First-principles data

Formula & Symmetry & Functional & Magnetic moment per atom [μB/atom] \\
\hline
BaPdH₂ & P4/mmm, tetragonal & DFT-PBEsol & 0.00 \\
Cs₃TlAs₄F₁₆ & P1, triclinic & DFT (r2SCAN) & 0.00 \\
BaTlSn₄ & P6/mmm, hexagonal & r2SCAN+rVV10 & 0.00 \\
LuAgPo₂ & P3m1, trigonal & hybrid DFT (HSE06) & 0.00 \\
YRu₂As₂ & I4/mmm, tetragonal & DFT-PBEsol & 0.00 \\
Cs₂SrPbF₆ & Pc, monoclinic & DFT (r2SCAN) & 0.00 \\
Ra2CuAsF2 & P63/mmc & DFT-PBEsol & 0.00 \\
WCrP₂ & P6₃/mmc, hexagonal & DFT-PBEsol & 0.00 \\